Computed values

Q: What does PBE0-D3(BJ) give for gaseous Zr(SiMe3)Cl3?
A: The d(Zr-Si), centre to ligand is 2.720 Å, the d(Zr-Cl), centre to ligand is 2.325 Å, the intrinsic atomic orbital charge on the central Zr is 1.10 e and the QTAIM charge on the central Zr is 2.02 e.

Q: What does ωB97X-D3(BJ) give for gas-phase silyl group transfer between ZrCl4 and SiH2Cl2 producing Zr(SiHCl2)Cl3 and HCl?
A: The new Zr–Si bond length in the first product is 2.64 Å, the MBO of the newly formed Zr–Si bond in product 1 is 0.79, the first product's Hirshfeld charge on zirconium is 0.49 e, the r_H–Cl (new bond in product 2) is 1.28 Å and the Mayer bond order between the newly bonded H and Cl atoms in the second product is 0.99.